{"formula": "Zn2InSb2 (11-20) surface", "sg": "#164", "case": "8.6 Å film", "xc": "PBEsol", "density of states N(E) averaged over approximately E_F ± 0.2 eV [states/eV per atom]": 0.371}
{"formula": "Ni8ZnSi2", "sg": "Immm", "case": "(010) surface, 9.3 Å film", "xc": "HSE06", "density of states N(E) averaged over approximately E_F ± 0.2 eV [states/eV per atom]": 0.384}